{"formula": "In9Ga3SbSe11", "sg": "P-62m", "case": "middle pair", "xc": "r²SCAN+D3(BJ)", "shortest Sb–Sb distance [Å]": 4.869}
{"formula": "Cs₆Na₂Pb₇Sb", "sg": "P1", "case": "far pair", "xc": "r²SCAN", "shortest Sb–Sb distance [Å]": 5.807}